At the PBE0-D3(BJ)/SMD//B3LYP-D4 level, H₃O⁺-assisted cleavage of the Ga–O bond by HF in water for the GaCl₂(H₂O)-OGa(OH)₂(H₂O) cluster model of Ga₂O₃ (via initial addition of the incoming ligand to the metal, 1 M etchant as a preformed complex, 3 added explicit waters) (remark: this method missed its lab check; no saddle was found, so a constrained structure stands in for it; includes the metal's uptake of water; the metal may hold too few waters; forms with a further bridge, which can be much lower, were left out) shows a Gibbs energy of the second transition state relative to the separated reactants (Ga-O breaks, 25 °C) of -10.6 kJ/mol.
At the r2SCAN on r2SCAN+rVV10 geometries level, reacted ClF3 (split into ClF (with no bond to the surface) and 2 × F (on Hf)) on aminated monoclinic HfO₂(001) (bridging NH₂: 3.8 nm⁻², bridging OH: 3.8 nm⁻²) (coverage = 0.95/nm2) (remark: the surface is metastable, as it has a lower form; other products may be lower) shows a shift of the vacuum level by the adsorbate (relative to the adsorbate-free surface) of 0.22 eV.
According to HSE06 ΔSCF, an O atom (bonded to 2 Al at 1.85 to 1.93 Å and 2 Ga at 2.09 to 2.23 Å; 2.7 Å from the defect's centre; 1.2 Å into the amorphous Al2O3 from the interface) at interstitial H (charge +1; 0.1 Å into the amorphous Al2O3 from the interface) in a stack of amorphous Al₂O₃ film on a β-Ga₂O₃(2̄01) substrate (remark: atoms' shifts narrowly missed their lab check; one small model of the interface; the glass has partly ordered; includes this model's interface dipole) has a core-level O 1s binding-energy shift (relative to the mean line inside the β-Ga2O3 without the defect) of 0.99 eV.
At the DFT (r2SCAN) level, an O atom (bonded to 1 In, 1 Ga and 1 Zn; 2.98 Å from the defect) at an O vacancy (charge 0; the missing O was bonded to 2 In and 1 Ga; nearest metals In at 1.4 Å, In at 2.3 Å, Ga at 2.4 Å, In at 3.1 Å and Zn at 3.2 Å) in InGaZnO₄ (amorphous, quench rate = 3 K/ps) (remark: not checked against measurements; a learned potential made the glass; with the core hole its sign may differ) shows an initial-state O 1s binding-energy shift (relative to its element's mean in the defect-free film) of -0.02 eV and an initial-state O 1s binding-energy shift (relative to the same atom without the defect) of -0.29 eV.
At the r2SCAN molecular dynamics level, one impact of a neutral 35 eV Ar atom on Cl/Si(100) at a coverage of 10.2 atoms/nm² (starting from the clean p(2×2) buckled-dimer surface) (0° incidence (along the normal), aimed 0.1 Å from the top Si atom, passing an Cl 1.0 Å above the top at 1.85 Å and an Si at the top at 0.10 Å, slab temperature 0 K) (remark: not checked against measurements; one trajectory, not a mean) shows a number of the slab's bonds left broken (between the atoms that remain, after relaxing) of 0.00 and a number of new bonds in the slab (between the atoms that remain, after relaxing) of 1.
According to transition-state theory on rev-vdW-DF2 with r2SCAN+rVV10's prefactor, an adsorbed Nb monomer on ML 1T-HfS₂ (remark: the same calculation in r2SCAN+rVV10 missed its lab check on barriers) has a rate per path of hopping in the easiest direction (25 °C) of 7.1e-10 s⁻¹, a rate per path of hopping in the easiest direction (100 °C) of 1.8e-05 s⁻¹, a rate per path of hopping in the easiest direction (250 °C) of 1.9 s⁻¹ and a rate per path of hopping in the easiest direction (400 °C) of 1200 s⁻¹.
According to r2SCAN+rVV10, RuCp2 adsorbed on α-cristobalite SiO2(101) with 4.9 OCH3 per nm² (coverage 0.61 × 10¹⁴ cm⁻², molecular state) (remark: distant slab atoms move, so it may depend on the cell's size) has a shortest nonbonded distance from adsorbate Ru to surface H of 3.21 Å.
At the r2SCAN on HSE06 geometries level, a Ta_Zr-Sc_Zr pair in baddeleyite (ZrO₂) (charge -1, spin 1/2, about C1 symmetry, nucleus: O with 1 Zr at 2.02 Å, 1 Ta at 2.03 Å and 1 Sc at 2.17 Å, 2.03 Å from the atom with the most spin) shows a quadrupole coupling eQVzz/h of ¹⁷O of -1.29 MHz and a net spin on the atom (in its Voronoi cell) of 0.030 electrons.
At the HSE06 on r2SCAN+rVV10 geometries level, polar orthorhombic (Pca21) HfO2 with Sc on 6.25% of the cation sites and compensating vacancies on 1.56% of the O sites (clamped to the polar phase's (001) plane at -2% biaxial strain, in its own lowest orientation, one quasi-random Hf30Sc2O63 cell) (remark: not checked against measurements) shows an energy relative to the polar Pca21 film of -34.8 meV per formula unit.
According to r2SCAN ΔSCF on HSE06 geometries, an O atom (bonded to 2 Si at 1.61 to 1.70 Å with an angle of 160°; 1.7 Å from the defect's centre; at the Si/SiO2 interface at the channel's lower face) at a Si dangling bond (backed by two Si and one O) (charge -1; 0.1 Å into the Si from the Si/SiO2 interface at the channel's lower face) in a stack of ZrO2/SiO2 on Si(001) (remark: atoms' shifts narrowly missed their lab check; one small model of the interface) has a core-level O 1s binding-energy shift (relative to the mean line inside the amorphous SiO2 on the channel's upper face without the defect) of -2.18 eV.
According to rev-vdW-DF2, CH₂CHCH₂ on the Al-terminated (100) surface of NiAl has a shortest bond from adsorbate C to surface Al of 2.03 Å, a longest C-H bond length within the adsorbate of 1.11 Å and a C-C bond length within the adsorbate of 1.54 Å.
According to DFT (r2SCAN), an Oᵢ-Zr_La pair in hexagonal La₂O₃ in P3̄m1 (lowest-energy configuration for each charge state) (remark: not checked against measurements) has a relaxation volume (charge -1, Fermi level at the valence band top) of 7.5 Å³, a relaxation volume (charge -1, Fermi level at the conduction band bottom) of 7.2 Å³, a slope of the formation energy with tensile biaxial strain in the (001) plane (charge -1, Fermi level at the valence band top) of 55 meV/% and a slope of the formation energy with tensile strain under uniaxial stress along [100] (charge -1, Fermi level at the valence band top) of 11 meV/%.